First-principles data

When Li2TlYBr6 in R3 is calculated with r2SCAN+rVV10, the ab-plane effective electron mass is 6.3 m₀ and the electron effective mass along the c axis is 6.2 m₀.
We ran r2SCAN+rVV10 on Tl3U2NpTe6 in C2/m and found that its electron effective mass along the b axis is 0.23 m₀ and its electron effective mass along a is 0.24 m₀.
When C12H10BrN3O2S in P-1 is calculated with r2SCAN+rVV10, the electron effective mass me* at 26° to [1−1−1] is 1.8 m₀, the electron effective mass me* at 10° to [111] is 5.8 m₀ and the me* at 21° from b is 24 m₀.
When Gd2CuO4 in Cmce is calculated with r²SCAN, the electron effective mass along the b axis is 0.75 m₀ and the electron effective mass along the c axis is 0.75 m₀.
When Na2TlTbCl6 in R3 is calculated with r2SCAN+rVV10, the ab-plane effective electron mass is 5.4 m₀ and the electron effective mass along the c axis is 2.9 m₀.
When Ba7Ir6O19 in C2/m is calculated with r²SCAN, the electron effective mass along the b axis is 1.2 m₀ and the electron effective mass along a is 6.9 m₀.
We ran r²SCAN on Pb2Pa2S7 in Imm2 and found that its electron effective mass along a is 5.5 m₀, its electron effective mass along the c axis is 14 m₀ and its electron effective mass along the b axis is 27 m₀.
We ran r²SCAN on LaB2O4Br in P-1 and found that its effective electron mass at 3° to the c direction is 39 m₀.
We ran r²SCAN on MgCd2As2 in P-3m1 and found that its ab-plane effective electron mass is 0.18 m₀ and its electron effective mass along the c axis is 0.16 m₀.
When LiAg2RhBr6 in R3 is calculated with r2SCAN+rVV10, the ab-plane effective electron mass is 3.1 m₀ and the electron effective mass along the c axis is 4.0 m₀.
When LuAl(BO3)2 in R-3 is calculated with r²SCAN, the ab-plane effective electron mass is 1.4 m₀ and the electron effective mass along the c axis is 1.6 m₀.
We ran r2SCAN+U+rVV10 on Rb3Mo2Cl9 in P6_3/mmc and found that its ab-plane effective electron mass is 2.2 m₀ and its electron effective mass along the c axis is 30 m₀.
We ran r²SCAN on Na2AgP2O7 in C2/c and found that its electron effective mass along a direction 13° from [100] is 27 m₀ and its conduction-band effective mass at 13° from the normal to the (001) plane is 41 m₀.
We ran r2SCAN+rVV10 on Cs3PbIn3Br8 in R-3m and found that its ab-plane effective electron mass is 0.42 m₀ and its electron effective mass along the c axis is 1.1 m₀.
We ran r2SCAN+rVV10 on Cs3InS3 in C2/m and found that its electron effective mass me* at 14° to [101] is 0.32 m₀, its electron effective mass along the b axis is 0.34 m₀ and its electron effective mass me* at 7° to [10−1] is 0.48 m₀.
We ran r²SCAN on KSr3RhO6 in R-3c and found that its ab-plane effective electron mass is 7.5 m₀ and its electron effective mass along the c axis is 18 m₀.